Computed values

V2TiHfO8 (space group Pm, No. 6) | SevenNet-l3i5 (machine-learned potential) | Hill shear modulus: 22.82 GPa | Young's modulus (Voigt–Reuss–Hill average): 63.58 GPa | maximum zone-centre phonon frequency ω_max of the modelled cell: 887.5 cm⁻¹ | ΔH_mix relative to TiVO4 (P21/m) and HfVO4 (P21/m): 5.985 meV/atom
ZnGeAsP (space group I212121, No. 24) | PBEsol | Hill shear modulus: 45.06 GPa | Young's modulus (Voigt–Reuss–Hill average): 113.0 GPa | Poisson's ratio (Hill): 0.254 | polycrystalline P-wave velocity: 5.327 km/s | transverse elastic wave velocity in the polycrystal: 3.060 km/s | Debye temperature derived from elastic moduli: 366.5 K
BiSbSTe2 (space group R3m, No. 160) | PBE+D3(BJ) | Hill shear modulus: 24.56 GPa | Young's modulus (Voigt–Reuss–Hill average): 61.23 GPa | single-crystal elastic constant C11: 83.65 GPa | single-crystal elastic constant C12: 23.72 GPa
NiAg2Al5 (space group Pmm2) | MACE-MPA-0 (machine-learned potential) | Hill shear modulus: 27.68 GPa | Young's modulus (Voigt–Reuss–Hill average): 75.54 GPa
Na4Cl3F (space group Pm-3m, No. 221) | MACE-MPA-0 (machine-learned potential) | Hill shear modulus: 15.29 GPa | Young's modulus (Voigt–Reuss–Hill average): 37.71 GPa | Poisson's ratio (Hill): 0.233 | polycrystalline P-wave velocity: 4.564 km/s | transverse elastic wave velocity in the polycrystal: 2.692 km/s | Debye temperature derived from elastic moduli: 319.9 K
Sn2Ge3 (space group Cm, No. 8) | GFN1-xTB (tight binding) | Hill shear modulus: 22.91 GPa | Young's modulus (Voigt–Reuss–Hill average): 61.41 GPa | Poisson's ratio (Hill): 0.340 | calculated Vickers hardness (empirical relation): 3.459 GPa
GaAl3B2AsP5 (space group Cm) | PET-OMat-S (machine-learned potential) | Hill shear modulus: 58.50 GPa | Young's modulus (Voigt–Reuss–Hill average): 145.4 GPa | maximum zone-centre phonon frequency ω_max of the modelled cell: 637.2 cm⁻¹ | ΔH_mix relative to GaAl3B2P6 (Cm) and GaAl3B2As6 (Cm): -6.588 meV/atom | Poisson's ratio (Hill): 0.243 | calculated Vickers hardness (empirical relation): 8.834 GPa
Ga2AlIn3N6 (space group P31m, No. 157) | PET-OMat-S (machine-learned potential) | Hill shear modulus: 76.79 GPa | Young's modulus (Voigt–Reuss–Hill average): 194.5 GPa | maximum zone-centre phonon frequency ω_max of the modelled cell: 675.4 cm⁻¹ | ΔH_mix relative to InGaN2 (P3m1) and InAlN2 (P3m1): -1.181 meV/atom | Poisson's ratio (Hill): 0.267 | calculated Vickers hardness (empirical relation): 11.60 GPa
MoHfAs4 (space group Cm, No. 8) | PBEsol | Hill shear modulus: 86.57 GPa | Young's modulus (Voigt–Reuss–Hill average): 213.0 GPa | Poisson's ratio (Hill): 0.230 | polycrystalline P-wave velocity: 5.279 km/s | transverse elastic wave velocity in the polycrystal: 3.125 km/s | Debye temperature derived from elastic moduli: 393.8 K
Ta3NbN4O4 (space group Cm) | MACE-MPA-0+D3(BJ) (machine-learned potential) | Hill shear modulus: 60.15 GPa | Young's modulus (Voigt–Reuss–Hill average): 164.0 GPa | maximum zone-centre phonon frequency ω_max of the modelled cell: 918.9 cm⁻¹ | ΔH_mix relative to TaNO (C2/m) and NbNO (C2/m): -4.014 meV/atom | Poisson's ratio (Hill): 0.363 | polycrystalline P-wave velocity: 6.069 km/s
Pb4S2SeTe (space group C2/m) | PET-OMat-S (machine-learned potential) | Hill shear modulus: 21.83 GPa | Young's modulus (Voigt–Reuss–Hill average): 56.73 GPa | Poisson's ratio (Hill): 0.299 | polycrystalline P-wave velocity: 3.152 km/s | transverse elastic wave velocity in the polycrystal: 1.687 km/s | Debye temperature derived from elastic moduli: 181.1 K
SnSiC2 (space group P-4m2, No. 115) | MACE-MPA-0 (machine-learned potential) | Hill shear modulus: 84.54 GPa | Young's modulus (Voigt–Reuss–Hill average): 213.8 GPa | maximum zone-centre phonon frequency ω_max of the modelled cell: 692.9 cm⁻¹ | ΔH_mix relative to SiC (F-43m) and SnC (F-43m): 64.57 meV/atom | Poisson's ratio (Hill): 0.265 | polycrystalline P-wave velocity: 7.037 km/s
SnMg2SiO6 (space group R3, No. 146) | MACE-MPA-0 (machine-learned potential) | Hill shear modulus: 84.70 GPa | Young's modulus (Voigt–Reuss–Hill average): 214.9 GPa | maximum zone-centre phonon frequency ω_max of the modelled cell: 679.4 cm⁻¹ | ΔH_mix relative to MgSiO3 (R-3) and MgSnO3 (R-3): 44.34 meV/atom | Poisson's ratio (Hill): 0.269 | polycrystalline P-wave velocity: 7.567 km/s
Zn2MgCdS3Se (space group Cm, No. 8) | PET-OMAD-S (machine-learned potential) | Hill shear modulus: 22.70 GPa | Young's modulus (Voigt–Reuss–Hill average): 60.81 GPa | maximum zone-centre phonon frequency ω_max of the modelled cell: 344.7 cm⁻¹ | ΔH_mix relative to CdZn3S3Se (R3m) and CdMg3S3Se (R3m): 4.632 meV/atom | Poisson's ratio (Hill): 0.339 | polycrystalline P-wave velocity: 4.737 km/s
ZnMgGeO4 (space group Imma, No. 74) | SevenNet-0 (machine-learned potential) | Hill shear modulus: 73.87 GPa | Young's modulus (Voigt–Reuss–Hill average): 192.7 GPa | maximum zone-centre phonon frequency ω_max of the modelled cell: 719.2 cm⁻¹ | Poisson's ratio (Hill): 0.304 | polycrystalline P-wave velocity: 7.197 km/s | transverse elastic wave velocity in the polycrystal: 3.816 km/s
In3ScO6 (space group R3, No. 146) | SevenNet-0 (machine-learned potential) | Hill shear modulus: 56.43 GPa | Young's modulus (Voigt–Reuss–Hill average): 151.0 GPa | single-crystal elastic constant C11: 253.6 GPa | single-crystal elastic constant C12: 139.4 GPa | single-crystal elastic constant C13: 109.6 GPa | single-crystal elastic constant C33: 197.1 GPa
Ge3Sn2Si3 (space group Cm, No. 8) | PBE | Hill shear modulus: 41.55 GPa | Young's modulus (Voigt–Reuss–Hill average): 100.6 GPa | maximum zone-centre phonon frequency ω_max of the modelled cell: 438.5 cm⁻¹ | ΔH_mix relative to Ge3Si5 (Cm) and Ge3Sn5 (Cm): 64.04 meV/atom
ScNaRbCsF6 (space group F-43m, No. 216) | PBEsol | Hill shear modulus: 22.49 GPa | Young's modulus (Voigt–Reuss–Hill average): 56.83 GPa | maximum zone-centre phonon frequency ω_max of the modelled cell: 493.0 cm⁻¹ | ΔH_mix relative to Rb2NaScF6 (Fm-3m) and Cs2NaScF6 (Fm-3m): 2.464 meV/atom
AlIn2PAs2 (space group Cm, No. 8) | MACE-MPA-0 (machine-learned potential) | Hill shear modulus: 27.48 GPa | Young's modulus (Voigt–Reuss–Hill average): 72.45 GPa | Poisson's ratio (Hill): 0.318 | calculated Vickers hardness (empirical relation): 4.149 GPa | polycrystalline P-wave velocity: 4.734 km/s | transverse elastic wave velocity in the polycrystal: 2.444 km/s
Na4SeSO8 (space group F222, No. 22) | PBEsol | Hill shear modulus: 21.09 GPa | Young's modulus (Voigt–Reuss–Hill average): 54.03 GPa | maximum zone-centre phonon frequency ω_max of the modelled cell: 1088 cm⁻¹ | ΔH_mix relative to Na2SeO4 (Fddd) and Na2SO4 (Fddd): 2.982 meV/atom | Poisson's ratio (Hill): 0.281 | polycrystalline P-wave velocity: 4.854 km/s
GaAl3Ir4 (space group Im-3m, No. 229) | PBEsol | Hill shear modulus: 99.02 GPa | Young's modulus (Voigt–Reuss–Hill average): 262.4 GPa | maximum zone-centre phonon frequency ω_max of the modelled cell: 338.3 cm⁻¹ | ΔH_mix relative to IrGa (Pm-3m) and IrAl (Pm-3m): 7.383 meV/atom | Poisson's ratio (Hill): 0.325 | polycrystalline P-wave velocity: 5.193 km/s
Al4Zr3HfN8 (space group P-3m1, No. 164) | PET-OMat-S (machine-learned potential) | Hill shear modulus: 149.7 GPa | Young's modulus (Voigt–Reuss–Hill average): 368.1 GPa | single-crystal elastic constant C11: 464.8 GPa | single-crystal elastic constant C12: 102.0 GPa | single-crystal elastic constant C13: 64.03 GPa | single-crystal elastic constant C33: 669.1 GPa
GaAlIn2O6 (space group Cm, No. 8) | MACE-MPA-0 (machine-learned potential) | Hill shear modulus: 58.90 GPa | Young's modulus (Voigt–Reuss–Hill average): 153.8 GPa | maximum zone-centre phonon frequency ω_max of the modelled cell: 722.9 cm⁻¹ | ΔH_mix relative to InAlO3 (C2/m) and InGaO3 (C2/m): 6.41 meV/atom
Cu8Ag4Ni3Co (space group P3m1, No. 156) | PET-OMat-S (machine-learned potential) | Hill shear modulus: 47.41 GPa | Young's modulus (Voigt–Reuss–Hill average): 127.2 GPa | single-crystal elastic constant C11: 208.7 GPa | single-crystal elastic constant C12: 115.8 GPa | single-crystal elastic constant C13: 84.08 GPa | single-crystal elastic constant C33: 219.8 GPa